Relaxed structures from a DFT study of interstitial H in a stack of amorphous Al2O3 between Ru(0001) electrodes

They can include metastable forms and reference structures, such as a clean host or a free molecule. Learned potentials proposed many of the starting structures, and made any amorphous part.

A periodic cell (Al56HO84Ru75), relaxed in r2SCAN:
216
Lattice="9.7515 0 0 0.3751 9.7442 0 0.039 -0.5959 27.3026" pbc="T T T"
Ru 3.328 0.387 0.037
Ru 8.562 1.684 0.019
Ru 4.002 2.938 0.028
Ru 9.342 4.243 0.019
Ru 4.762 5.528 0.004
Ru 0.323 6.819 0.035
Ru 2.938 7.537 0.006
Ru 5.509 8.197 0.047
Ru 5.944 1.011 0.071
Ru 1.422 2.341 0.051
Ru 2.136 4.977 0.054
Ru 6.309 5.143 2.037
Ru 7.439 0.584 2.083
Ru 0.295 1.225 2.069
Ru 2.927 1.897 2.126
Ru 5.544 2.561 2.091
Ru 8.169 3.185 2.053
Ru 1.023 3.827 2.139
Ru 3.672 4.478 2.1
Ru 8.932 5.788 2.087
Ru 1.798 6.449 2.085
Ru 4.415 7.071 2.079
Ru 7.058 7.737 2.055
Ru 9.686 8.378 2.069
Ru 2.541 9.044 2.061
Ru 5.174 9.676 2.081
Ru 3.293 0.372 4.223
Ru 5.932 1.032 4.224
Ru 8.559 1.678 4.22
Ru 4.055 2.975 4.229
Ru 6.682 3.626 4.214
Ru 9.291 4.274 4.238
Ru 2.174 4.918 4.233
Ru 4.813 5.575 4.217
Ru 7.423 6.221 4.229
Ru 0.283 6.875 4.227
Ru 2.928 7.536 4.205
Ru 5.554 8.166 4.217
Ru 8.19 8.82 4.219
Ru 1.05 9.469 4.241
Ru 1.429 2.31 4.257
Ru 4.793 -0.062 6.327
Ru 5.57 2.532 6.349
Ru 6.296 5.123 6.343
Ru 1.783 6.442 6.344
Ru 7.42 0.603 6.367
Ru 0.289 1.232 6.397
Ru 2.923 1.873 6.412
Ru 8.186 3.183 6.39
Ru 1.038 3.834 6.402
Ru 3.668 4.495 6.366
Ru 8.933 5.778 6.388
Ru 4.417 7.072 6.377
Ru 7.043 7.717 6.39
Ru 9.681 8.375 6.392
Ru 2.543 9.038 6.395
Ru 5.888 0.991 8.412
Ru 8.544 1.611 8.45
Ru 4.046 2.999 8.405
Ru 6.648 3.608 8.402
Ru 2.204 4.935 8.436
Ru 4.797 5.602 8.414
Ru 7.432 6.234 8.427
Ru 2.884 7.469 8.425
Ru 5.535 8.132 8.438
Ru 8.189 8.793 8.425
Ru 1.084 9.453 8.435
Ru 3.288 0.351 8.461
Ru 1.461 2.287 8.476
Ru 9.319 4.305 8.481
Ru 0.284 6.858 8.46
O 4.804 -0.116 9.848
O 6.339 3.419 10.296
O 8.576 1.202 10.493
Al 2.7 3.855 10.693
Al 7.901 7.257 10.832
O 1.545 2.425 11.079
O 9.014 4.204 11.077
Al 9.534 2.477 11.189
O 7.301 8.858 11.239
Al 7.216 4.449 11.346
O 6.683 6.118 11.591
Al 5.158 -0.147 11.651
O 4.035 3.503 11.873
O 1.927 4.952 11.921
Al 7.772 0.544 11.994
O 3.585 0.577 12.127
O 9.15 6.799 12.142
H 2.45 7.784 12.1
Al 0.235 5.238 12.212
O 6.137 1.222 12.333
Al 2.306 1.641 12.523
O 5.037 8.267 12.702
O 8.979 1.968 12.805
Al 5.428 2.786 12.789
O 6.956 3.709 12.918
Al 5.765 6.726 13.015
Al 3.221 8.825 13.048
O 1.384 0.339 13.211
Al 3.15 4.489 13.243
O 8.831 9.27 13.337
O 4.336 5.838 13.453
O 2.404 2.863 13.757
O 9.506 4.506 13.781
Al 8.772 7.577 13.753
Al 9.616 0.662 14.058
Al 8.199 3.246 14.199
O 7.105 7.1 14.225
O 4.852 3.257 14.407
O 2.351 5.205 14.712
O 3.191 8.145 14.832
O 10.038 7.008 14.878
O 8.524 1.684 15.146
Al 0.654 5.237 15.145
Al 3.626 6.382 15.152
O 3.76 0.84 15.266
Al 3.336 2.494 15.26
O 0.455 -0.139 15.575
O 7.34 4.049 15.599
O 5.264 5.962 15.812
Al 5.55 4.166 15.896
Al 6.645 7.293 15.985
Al 1.262 7.936 16.083
Al 3.874 9.216 16.186
O 1.84 2.378 16.427
O 7.949 8.642 16.421
Al 7.772 0.693 16.493
O 3.962 3.589 16.622
O 9.777 4.76 16.625
O 2.589 6.78 16.715
Al 0.916 0.989 16.839
O 5.294 8.348 16.804
O 6.284 1.427 16.876
Al 8.132 4.599 17.152
O 7.517 6.346 17.336
O 2.124 -0.231 17.515
O 0.463 7.957 17.699
O 9.126 1.176 17.774
Al 2.684 3.118 17.808
O 6.178 4.006 17.821
Al 8.509 7.677 18.08
Al 5.636 2.29 18.163
Al 3.004 6.28 18.323
Al 5.621 7.95 18.486
O 4.744 6.401 18.601
O 3.913 2.012 18.668
O 8.641 3.949 18.835
O 2.57 4.671 18.817
Al 1.523 8.731 18.922
O 1.275 2.589 19.031
O 7.218 8.587 19.004
Al 9.262 2.276 19.204
Al 5.633 5.024 19.163
O 6.601 1.693 19.628
O 2.562 7.448 19.559
O 4.905 8.949 19.721
O 9.048 6.806 19.769
Al 1.698 3.913 20.149
O 10.072 9.159 20.132
Al 8.522 5.144 20.22
O 6.77 5.867 20.181
Al 6.13 0.024 20.259
Al 3.425 1.489 20.269
O 5.033 3.899 20.317
O 2.26 0.179 20.494
Al 3.582 8.263 20.8
Al 6.267 2.91 20.932
O 9.422 1.823 21.036
Al 8.905 8.082 21.038
O 2.713 2.901 21.173
O 7.793 3.824 21.21
O 0.545 4.772 21.17
O 4.81 1.015 21.309
Al 0.725 0.373 21.528
O 7.278 -0.414 21.557
Al 6.304 6.229 21.841
O 4.898 7.333 21.821
O 7.951 6.802 22.31
O 2.598 8.07 22.316
Al 8.432 2.61 22.357
O 6.494 2.386 22.607
O 9.894 8.806 22.575
Al 2.65 2.732 22.897
O 1.643 1.287 23.029
Al 0.596 4.805 22.953
Al 5.016 0.944 23.064
O 5.947 5.078 23.147
Al 7.946 -0.161 23.314
Al 4.121 7.756 23.41
O 4.209 2.441 23.611
O 9.113 3.765 23.576
O 2.138 4.245 23.605
Al 1.444 7.78 23.637
O 8.657 1.395 23.706
O 0.402 6.349 23.746
O 3.777 -0.216 23.751
O 6.286 0.212 23.949
Al 5.661 3.452 23.879
Al 8.462 6.714 24.014
O 2.963 6.773 24.379
O 5.599 7.445 24.435
Al 2.266 0.409 24.456
O 8.274 8.32 24.674
Al 5.928 5.794 24.868
Al 8.552 2.686 24.991
Al 2.882 5.134 25.036
O 1.503 8.945 24.974
O 4.628 4.613 25.129
O 6.806 3.053 25.16
O 7.644 5.72 25.169
Al 6.554 8.761 25.203
O 2.801 1.338 25.844
Ru 1.1 8.85 27.225
Ru 6.711 3.008 27.273
Ru 7.523 5.656 27.295
Ru 8.246 8.263 27.291

A periodic cell (Al56HO84Ru75), relaxed in r2SCAN:
216
Lattice="9.7515 0 0 0.3751 9.7442 0 0.039 -0.5959 27.3026" pbc="T T T"
Ru 8.538 1.649 0.041
Ru 3.984 2.907 0.047
Ru 9.321 4.215 0.036
Ru 4.754 5.513 0.011
Ru 7.462 6.226 0.009
Ru 2.917 7.504 0.041
Ru 8.188 8.832 0.024
Ru 3.309 0.361 0.059
Ru 5.921 0.982 0.087
Ru 1.407 2.31 0.07
Ru 2.119 4.955 0.056
Ru 0.304 6.791 0.06
Ru 5.499 8.153 0.063
Ru 7.411 0.554 2.108
Ru 0.267 1.196 2.089
Ru 2.902 1.866 2.144
Ru 5.52 2.531 2.11
Ru 8.14 3.154 2.076
Ru 3.648 4.446 2.118
Ru 6.285 5.109 2.055
Ru 8.904 5.752 2.115
Ru 1.774 6.414 2.103
Ru 4.394 7.036 2.101
Ru 7.033 7.702 2.082
Ru 9.66 8.347 2.095
Ru 2.518 9.013 2.085
Ru 5.148 9.645 2.103
Ru 0.997 3.797 2.157
Ru 3.261 0.336 4.243
Ru 5.897 1 4.249
Ru 8.525 1.646 4.245
Ru 4.028 2.936 4.25
Ru 6.646 3.588 4.249
Ru 4.785 5.535 4.239
Ru 9.997 6.837 4.247
Ru 2.897 7.504 4.228
Ru 5.523 8.129 4.243
Ru 8.154 8.784 4.245
Ru 1.397 2.275 4.274
Ru 9.252 4.233 4.263
Ru 2.142 4.88 4.253
Ru 7.386 6.18 4.26
Ru 1.019 9.434 4.257
Ru 1.742 6.413 6.344
Ru 4.754 -0.103 6.353
Ru 7.377 0.564 6.388
Ru 0.244 1.195 6.412
Ru 2.885 1.837 6.433
Ru 5.529 2.487 6.392
Ru 8.129 3.151 6.448
Ru 0.988 3.789 6.417
Ru 3.64 4.451 6.378
Ru 6.264 5.079 6.403
Ru 8.887 5.74 6.409
Ru 4.387 7.025 6.388
Ru 7.005 7.678 6.414
Ru 9.641 8.338 6.399
Ru 2.507 9.008 6.406
Ru 5.837 0.924 8.446
Ru 4 2.96 8.422
Ru 2.151 4.921 8.414
Ru 4.748 5.561 8.442
Ru 2.84 7.436 8.426
Ru 8.169 8.751 8.431
Ru 1.036 9.404 8.444
Ru 3.275 0.302 8.483
Ru 8.493 1.566 8.476
Ru 1.392 2.236 8.491
Ru 6.565 3.567 8.519
Ru 9.273 4.275 8.507
Ru 7.394 6.172 8.508
Ru 10.008 6.831 8.47
Ru 5.479 8.107 8.472
O 4.782 -0.192 9.959
O 8.481 1.148 10.533
O 6.078 3.436 10.601
Al 2.491 3.853 10.56
Al 7.82 7.275 10.835
O 1.404 2.379 10.981
Al 9.408 2.489 11.113
O 8.931 4.223 11.078
Al 7.149 4.596 11.303
O 7.254 8.813 11.464
Al 5.189 -0.205 11.742
O 3.707 3.228 11.757
O 6.687 6.223 11.819
O 1.845 4.927 11.9
H 3.972 6.122 11.873
Al 7.764 0.542 12.051
O 9.213 6.869 12.102
O 3.694 0.649 12.236
Al 9.916 5.254 12.154
Al 2.362 1.739 12.346
Al 5.455 2.859 12.293
O 6.152 1.226 12.381
O 4.237 5.768 12.735
O 9.001 2.041 12.803
O 6.915 3.795 12.925
O 4.976 8.316 13.045
O 1.523 0.369 13.223
Al 3.077 4.35 13.162
Al 5.761 6.716 13.304
O 8.958 9.362 13.378
Al 3.563 9.39 13.646
Al 8.88 7.657 13.677
O 2.224 2.82 13.767
O 9.464 4.61 13.764
Al 9.729 0.8 14.049
Al 8.187 3.312 14.124
O 4.653 3.367 14.077
O 7.248 7.25 14.306
O 2.37 5.27 14.604
O 0.367 7.116 14.872
O 3.111 8.21 15.035
O 3.74 0.741 15.102
Al 3.326 2.492 15.141
Al 0.631 5.321 15.099
O 5.139 5.99 15.092
O 8.618 1.831 15.154
Al 3.448 6.455 15.296
Al 5.485 4.219 15.447
O 0.554 0.014 15.609
O 7.244 4.108 15.553
Al 6.944 7.661 15.993
Al 1.29 8.069 16.093
O 1.995 2.397 16.424
Al 3.962 9.281 16.359
Al 7.886 0.869 16.493
O 4.111 3.606 16.476
O 9.67 4.852 16.548
O 8.156 8.839 16.455
O 6.306 1.447 16.816
O 2.541 6.721 16.793
O 5.404 8.332 16.78
Al 0.984 1.092 16.921
Al 8.041 4.654 17.156
O 7.493 6.524 17.333
O 2.243 -0.147 17.559
O 0.576 8.084 17.741
O 9.172 1.295 17.789
Al 2.842 3.157 17.778
O 6.353 4.035 17.945
Al 5.766 2.342 18.139
Al 8.649 7.746 18.181
Al 3.041 6.287 18.39
O 4.798 6.337 18.472
Al 5.808 7.819 18.489
O 4.026 2.054 18.625
O 8.773 4.037 18.835
O 2.656 4.656 18.809
O 1.367 2.582 18.977
O 7.322 8.647 18.99
Al 1.648 8.819 19.017
Al 9.331 2.357 19.237
Al 5.667 5.02 19.216
O 6.635 1.707 19.626
O 2.634 7.457 19.59
O 5 8.862 19.654
O 9.106 6.84 19.774
Al 1.741 3.902 20.137
Al 3.478 1.52 20.236
Al 8.584 5.182 20.244
O 6.788 5.944 20.173
O 10.117 9.174 20.16
Al 6.173 0.022 20.25
O 2.306 0.189 20.381
O 5.047 3.916 20.364
Al 3.68 8.288 20.807
Al 6.315 2.934 20.93
O 9.498 1.86 21.03
Al 8.953 8.1 21.092
O 2.747 2.889 21.156
O 7.834 3.841 21.179
O 0.601 4.785 21.152
O 4.814 0.943 21.283
O 7.305 -0.412 21.561
Al 0.788 0.371 21.562
O 4.928 7.341 21.81
Al 6.346 6.252 21.876
O 8.018 6.789 22.287
O 2.631 8.173 22.282
Al 8.464 2.617 22.36
O 6.53 2.375 22.577
O 9.923 8.817 22.582
Al 2.687 2.726 22.895
O 1.7 1.266 22.999
Al 0.637 4.805 22.954
Al 5.06 0.937 23.058
O 6.001 5.076 23.141
Al 7.979 -0.15 23.347
Al 4.166 7.77 23.41
O 4.254 2.439 23.569
O 9.134 3.78 23.556
O 2.167 4.229 23.598
Al 1.498 7.776 23.623
O 8.703 1.409 23.699
O 0.438 6.357 23.714
O 3.822 -0.209 23.763
Al 5.686 3.465 23.885
O 6.322 0.22 23.962
Al 8.498 6.703 24.024
O 2.992 6.747 24.278
O 5.659 7.438 24.375
Al 2.301 0.402 24.467
O 8.297 8.312 24.659
Al 5.952 5.805 24.922
Al 8.579 2.701 25.01
Al 2.911 5.143 25.044
O 1.545 8.929 24.955
O 6.828 3.035 25.148
O 4.648 4.603 25.098
O 7.68 5.704 25.165
Al 6.574 8.751 25.219
O 2.788 1.362 25.835
Ru 6.693 2.977 27.284
Ru 1.082 8.818 27.25

A periodic cell (Al56HO84Ru75), relaxed in r2SCAN:
216
Lattice="9.7515 0 0 0.3751 9.7442 0 0.039 -0.5959 27.3026" pbc="T T T"
Ru 8.556 1.685 0.038
Ru 3.999 2.942 0.042
Ru 9.337 4.249 0.037
Ru 4.767 5.541 0.013
Ru 7.477 6.258 0.009
Ru 2.935 7.539 0.031
Ru 8.205 8.865 0.015
Ru 3.324 0.393 0.053
Ru 5.939 1.016 0.083
Ru 1.421 2.344 0.065
Ru 2.134 4.985 0.06
Ru 0.32 6.824 0.056
Ru 5.513 8.191 0.063
Ru 7.432 0.589 2.103
Ru 0.287 1.23 2.083
Ru 2.92 1.901 2.14
Ru 5.538 2.566 2.108
Ru 8.158 3.189 2.075
Ru 3.666 4.481 2.118
Ru 6.306 5.145 2.056
Ru 8.921 5.789 2.113
Ru 1.793 6.452 2.101
Ru 4.41 7.072 2.097
Ru 7.052 7.738 2.076
Ru 9.678 8.383 2.09
Ru 2.537 9.048 2.079
Ru 5.167 9.681 2.097
Ru 1.014 3.832 2.154
Ru 3.281 0.375 4.24
Ru 5.921 1.038 4.244
Ru 8.55 1.682 4.244
Ru 4.048 2.976 4.242
Ru 6.668 3.627 4.247
Ru 2.163 4.921 4.248
Ru 4.809 5.575 4.235
Ru 10.023 6.876 4.243
Ru 2.921 7.54 4.224
Ru 5.543 8.167 4.232
Ru 8.177 8.824 4.238
Ru 1.417 2.311 4.269
Ru 9.274 4.271 4.258
Ru 7.409 6.22 4.258
Ru 1.039 9.472 4.257
Ru 4.779 -0.065 6.347
Ru 1.769 6.451 6.346
Ru 7.407 0.607 6.39
Ru 0.271 1.239 6.421
Ru 2.903 1.88 6.423
Ru 5.543 2.523 6.373
Ru 8.159 3.185 6.442
Ru 1.018 3.827 6.401
Ru 3.667 4.495 6.374
Ru 6.286 5.119 6.405
Ru 8.917 5.782 6.404
Ru 4.417 7.067 6.384
Ru 7.027 7.735 6.389
Ru 9.661 8.378 6.396
Ru 2.531 9.045 6.406
Ru 5.864 0.986 8.435
Ru 4.016 3.01 8.415
Ru 2.182 4.948 8.414
Ru 4.775 5.599 8.442
Ru 2.876 7.471 8.423
Ru 8.193 8.784 8.43
Ru 1.068 9.452 8.446
Ru 3.287 0.356 8.472
Ru 8.533 1.605 8.488
Ru 1.432 2.302 8.491
Ru 6.589 3.553 8.499
Ru 9.321 4.314 8.491
Ru 7.435 6.221 8.495
Ru 0.288 6.882 8.462
Ru 5.503 8.159 8.464
O 4.768 -0.053 9.926
O 8.624 1.192 10.556
O 6.353 3.381 10.651
Al 2.636 4.131 10.683
Al 7.311 4.816 10.663
Al 7.849 7.404 10.878
O 1.501 2.614 11.046
O 9.04 4.316 11.073
Al 9.473 2.587 11.158
O 7.213 8.936 11.436
O 6.729 6.196 11.637
Al 5.168 0.008 11.691
O 3.983 3.693 11.808
Al 7.793 0.612 12.047
O 1.946 5.157 12.013
O 9.197 6.929 12.144
Al 9.974 5.335 12.222
O 3.757 0.974 12.311
O 6.223 1.358 12.414
Al 2.315 1.884 12.426
Al 5.6 3.033 12.355
O 4.702 8.496 12.73
O 8.979 2.118 12.833
H 4.631 7.511 12.769
O 6.908 4.109 13.12
O 1.498 0.498 13.212
Al 3.274 4.569 13.274
Al 6.287 5.819 13.32
O 4.499 6.017 13.413
O 8.932 9.365 13.37
Al 3.152 -0.194 13.646
O 2.355 2.992 13.763
O 9.546 4.619 13.815
Al 8.881 7.663 13.764
Al 9.687 0.789 14.074
Al 8.235 3.349 14.198
O 4.795 3.439 14.303
O 7.281 7.012 14.286
O 2.489 5.314 14.732
O 0.417 7.098 14.872
O 3.223 8.252 14.953
O 3.715 0.805 15.121
Al 0.768 5.321 15.134
O 8.583 1.767 15.174
Al 3.377 2.579 15.181
Al 3.744 6.487 15.174
O 0.552 -0.054 15.571
O 7.402 4.081 15.665
O 5.383 5.976 15.774
Al 5.6 4.154 15.917
Al 6.765 7.341 16.003
Al 1.37 8.015 16.092
Al 3.937 9.294 16.341
O 1.922 2.381 16.404
O 8.009 8.704 16.392
Al 7.794 0.757 16.483
O 4.039 3.538 16.615
O 9.883 4.848 16.621
O 2.682 6.833 16.748
O 6.261 1.448 16.838
O 5.364 8.379 16.828
Al 0.929 1.057 16.873
Al 8.245 4.665 17.164
O 7.6 6.402 17.362
O 2.195 -0.145 17.55
O 0.546 8.049 17.706
O 9.127 1.225 17.78
Al 2.741 3.117 17.805
O 6.199 4.018 17.846
Al 8.607 7.719 18.128
Al 5.675 2.308 18.172
Al 3.05 6.29 18.345
Al 5.709 7.921 18.514
O 4.797 6.393 18.588
O 3.952 1.999 18.666
O 8.702 3.993 18.83
O 2.625 4.667 18.81
O 1.302 2.596 18.999
O 7.284 8.62 18.998
Al 1.603 8.788 18.978
Al 9.279 2.303 19.231
Al 5.668 5.021 19.193
O 6.639 1.701 19.623
O 2.611 7.456 19.571
O 4.963 8.933 19.718
O 9.097 6.827 19.774
Al 1.727 3.913 20.141
O 10.101 9.172 20.147
Al 8.562 5.167 20.243
O 6.803 5.885 20.194
Al 6.173 0.031 20.27
Al 3.463 1.493 20.277
O 5.057 3.89 20.33
O 2.288 0.178 20.446
Al 3.637 8.262 20.813
Al 6.299 2.911 20.946
O 9.467 1.836 21.04
Al 8.947 8.09 21.073
O 2.732 2.894 21.164
O 7.831 3.815 21.188
O 0.578 4.779 21.162
O 4.843 1.007 21.31
O 7.308 -0.411 21.569
Al 0.765 0.375 21.552
O 4.924 7.331 21.816
Al 6.34 6.241 21.869
O 8.003 6.796 22.302
O 2.628 8.114 22.306
Al 8.461 2.614 22.369
O 6.531 2.387 22.611
O 9.924 8.813 22.582
Al 2.68 2.734 22.9
O 1.686 1.277 23.014
Al 0.628 4.808 22.957
Al 5.054 0.948 23.078
O 5.991 5.079 23.153
Al 7.979 -0.154 23.342
Al 4.158 7.763 23.414
O 4.244 2.448 23.595
O 9.136 3.775 23.572
O 2.166 4.243 23.601
Al 1.487 7.778 23.641
O 8.698 1.404 23.712
O 0.434 6.355 23.734
O 3.811 -0.209 23.756
Al 5.687 3.465 23.896
O 6.32 0.219 23.967
Al 8.494 6.71 24.026
O 2.992 6.764 24.338
O 5.649 7.445 24.396
Al 2.296 0.41 24.467
O 8.301 8.318 24.672
Al 5.953 5.806 24.908
Al 8.58 2.696 25.012
Al 2.907 5.141 25.048
O 1.535 8.944 24.968
O 4.65 4.612 25.119
O 6.831 3.049 25.164
O 7.676 5.716 25.173
Al 6.577 8.754 25.22
O 2.802 1.361 25.842
Ru 1.098 8.851 27.246
Ru 6.709 3.01 27.288

A periodic cell (Al56HO84Ru75), relaxed in HSE06:
216
Lattice="9.7515 0 0 0.3751 9.7442 0 0.039 -0.5959 27.3026" pbc="T T T"
Ru 6.664 3.577 0.014
Ru 4.74 5.487 0.042
Ru 7.467 6.22 0.049
Ru 1.042 9.422 0.004
Ru 3.298 0.364 0.105
Ru 5.928 0.971 0.133
Ru 8.518 1.641 0.091
Ru 1.423 2.293 0.123
Ru 3.962 2.886 0.097
Ru 9.309 4.2 0.078
Ru 2.117 4.966 0.102
Ru 0.297 6.76 0.104
Ru 2.921 7.496 0.087
Ru 5.475 8.174 0.104
Ru 8.181 8.832 0.059
Ru 7.407 0.546 2.125
Ru 0.261 1.191 2.11
Ru 5.516 2.53 2.129
Ru 8.137 3.152 2.092
Ru 3.646 4.439 2.137
Ru 6.28 5.105 2.07
Ru 8.899 5.741 2.134
Ru 1.772 6.412 2.114
Ru 4.392 7.028 2.112
Ru 7.027 7.699 2.097
Ru 9.654 8.339 2.114
Ru 2.511 9.01 2.103
Ru 5.145 9.641 2.116
Ru 2.9 1.864 2.173
Ru 0.989 3.793 2.175
Ru 3.249 0.328 4.233
Ru 5.899 1.002 4.241
Ru 8.525 1.638 4.237
Ru 4.029 2.929 4.247
Ru 6.64 3.585 4.238
Ru 2.136 4.873 4.244
Ru 4.787 5.534 4.233
Ru 9.988 6.827 4.236
Ru 2.898 7.503 4.218
Ru 5.518 8.121 4.234
Ru 8.151 8.779 4.238
Ru 1.396 2.271 4.274
Ru 9.246 4.229 4.26
Ru 7.384 6.176 4.254
Ru 1.015 9.433 4.254
Ru 4.748 -0.107 6.318
Ru 1.738 6.402 6.312
Ru 7.371 0.564 6.36
Ru 0.235 1.195 6.385
Ru 2.879 1.829 6.408
Ru 5.534 2.484 6.364
Ru 8.125 3.145 6.418
Ru 0.987 3.784 6.39
Ru 3.634 4.447 6.351
Ru 6.265 5.074 6.371
Ru 8.886 5.735 6.38
Ru 4.384 7.017 6.362
Ru 6.999 7.668 6.384
Ru 9.643 8.325 6.369
Ru 2.501 9.005 6.375
Ru 3.3 0.287 8.408
Ru 5.812 0.903 8.384
Ru 8.493 1.549 8.428
Ru 1.38 2.23 8.448
Ru 4.006 2.958 8.363
Ru 2.159 4.911 8.363
Ru 4.744 5.549 8.381
Ru 9.989 6.822 8.401
Ru 2.849 7.418 8.359
Ru 5.463 8.131 8.402
Ru 8.18 8.749 8.366
Ru 1.005 9.404 8.383
Ru 6.556 3.574 8.472
Ru 9.271 4.285 8.456
Ru 7.4 6.163 8.455
O 4.77 -0.198 9.9
O 8.491 1.144 10.48
O 6.062 3.458 10.548
Al 2.474 3.864 10.525
Al 7.789 7.255 10.799
O 1.404 2.371 10.931
O 8.926 4.217 11.034
Al 9.405 2.483 11.074
Al 7.143 4.593 11.267
O 7.246 8.806 11.411
Al 5.178 -0.205 11.685
O 3.696 3.237 11.723
O 6.671 6.213 11.811
O 1.827 4.918 11.879
H 3.93 6.144 11.876
Al 7.762 0.533 11.995
Al 9.898 5.245 12.127
O 9.192 6.857 12.079
O 3.69 0.657 12.205
Al 5.448 2.855 12.232
O 6.147 1.224 12.306
Al 2.357 1.747 12.317
O 4.208 5.785 12.726
O 8.996 2.029 12.763
O 6.908 3.772 12.883
O 4.969 8.325 12.997
Al 3.069 4.346 13.142
O 1.524 0.375 13.199
Al 5.743 6.727 13.288
O 8.955 9.354 13.332
Al 8.861 7.653 13.65
Al 3.566 9.4 13.617
O 2.223 2.817 13.746
O 9.445 4.603 13.737
Al 9.72 0.79 14.016
O 4.638 3.372 14.048
Al 8.171 3.303 14.097
O 7.23 7.27 14.302
O 2.349 5.267 14.589
O 0.348 7.114 14.859
O 3.12 8.207 14.998
O 3.735 0.737 15.084
O 8.617 1.822 15.123
Al 3.324 2.491 15.125
Al 0.608 5.315 15.072
O 5.12 5.988 15.063
Al 3.43 6.455 15.264
Al 5.471 4.221 15.411
O 7.225 4.102 15.532
O 0.551 0.006 15.591
Al 6.957 7.68 15.996
Al 1.26 8.06 16.096
Al 3.945 9.262 16.326
O 2.009 2.391 16.426
Al 7.906 0.883 16.493
O 4.119 3.599 16.459
O 9.648 4.843 16.517
O 8.162 8.855 16.46
O 6.339 1.468 16.84
O 2.553 6.74 16.782
O 5.402 8.343 16.775
Al 0.997 1.08 16.899
Al 8.03 4.655 17.143
O 7.505 6.533 17.327
O 2.24 -0.156 17.545
O 9.204 1.31 17.785
Al 2.858 3.157 17.779
O 0.571 8.08 17.753
O 6.368 4.048 17.958
Al 5.782 2.354 18.158
Al 8.644 7.741 18.205
Al 3.062 6.3 18.381
O 4.819 6.352 18.487
Al 5.794 7.852 18.488
O 4.039 2.064 18.637
O 8.79 4.045 18.836
O 2.676 4.668 18.805
O 1.394 2.602 18.993
O 7.315 8.648 18.997
Al 1.655 8.818 19.024
Al 9.365 2.372 19.242
Al 5.688 5.033 19.233
O 6.635 1.707 19.646
O 2.656 7.465 19.591
O 5.007 8.87 19.684
O 9.101 6.844 19.8
Al 1.772 3.918 20.149
Al 3.49 1.529 20.249
O 6.801 5.934 20.214
O 10.138 9.161 20.184
Al 6.18 0.027 20.271
Al 8.591 5.176 20.251
O 2.318 0.195 20.395
O 5.065 3.918 20.369
Al 3.688 8.291 20.832
Al 6.325 2.935 20.948
O 9.517 1.858 21.04
Al 8.962 8.103 21.121
O 2.763 2.898 21.177
O 7.853 3.83 21.187
O 0.622 4.788 21.167
O 4.821 0.952 21.305
O 7.319 -0.405 21.573
Al 0.804 0.37 21.58
Al 6.357 6.256 21.911
O 4.939 7.347 21.85
O 8.018 6.809 22.33
O 2.639 8.176 22.306
Al 8.481 2.618 22.374
O 6.536 2.391 22.6
O 9.93 8.827 22.608
Al 2.696 2.73 22.917
O 1.714 1.268 23.03
Al 0.647 4.813 22.972
Al 5.062 0.943 23.078
O 6.011 5.087 23.186
Al 7.987 -0.143 23.369
Al 4.176 7.774 23.448
O 4.262 2.446 23.598
O 9.143 3.787 23.569
O 2.173 4.231 23.626
O 8.702 1.422 23.723
O 0.442 6.365 23.733
Al 1.509 7.782 23.653
O 3.83 -0.205 23.791
Al 5.697 3.468 23.917
O 6.325 0.214 23.968
Al 8.506 6.721 24.063
O 2.996 6.747 24.305
O 5.651 7.44 24.45
Al 2.31 0.4 24.505
O 8.303 8.329 24.7
Al 8.58 2.728 25.031
Al 5.97 5.799 24.962
O 1.556 8.927 24.99
Al 2.915 5.147 25.079
O 6.832 3.052 25.185
O 4.655 4.614 25.151
O 7.695 5.73 25.22
Al 6.578 8.771 25.251
O 2.796 1.328 25.9
